Computed values

[r²SCAN] Ag13In2 (P-1, no. 2): states at the Fermi level per eV per atom of its element (Ag 4d) = 0.042, states at the Fermi level per eV per atom of its element (In 5s) = 0.10, states at the Fermi level per eV per atom of its element (In 5p) = 0.54
[r2SCAN + spin-orbit coupling] Rb2LiLuSb2 (Ibam, no. 72): valence spin splitting = 0.00 meV, valence spin splitting coefficient α = 0.00 eV Å, conduction spin splitting = 0.00 meV, conduction spin splitting coefficient α = 0.00 eV Å
[r2SCAN+rVV10] C5H4O3 (P21/c, no. 14): nearest neighbours (H–O) = 1.01 Å, nearest neighbours (C–H) = 1.08 Å, nearest neighbours (C–O) = 1.24 Å, nearest neighbours (C–C) = 1.35 Å
[r²SCAN] LaMn4Sn6 (I-42m, no. 121): mean Bader basin volume (La) = 24.4 Å³, mean Bader basin volume (Mn) = 14.2 Å³, mean Bader basin volume (Sn) = 27.5 Å³
[r²SCAN] Ra2Cu2US5 (C2/m, no. 12): hole mass (along b) = 0.90 m_e, hole mass (along a) = 11 m_e
[r2SCAN+rVV10] CsTlRuBr6 (P312, no. 149): energy above hull = 103 meV/atom, cohesive energy = 2.92 eV/atom, density = 4.54 g/cm³, formation energy with spin-orbit coupling = -0.833 eV/atom
[r²SCAN] PdPtAuIn (Pmmm, no. 47): interband ε2 (3 eV) = 11, interband ε2 (5 eV) = 6.4
[r2SCAN+rVV10] delta-cesium lead iodide (Pnma, no. 62): nearest neighbours (Pb–I) = 3.08 Å, nearest neighbours (Cs–I) = 3.87 Å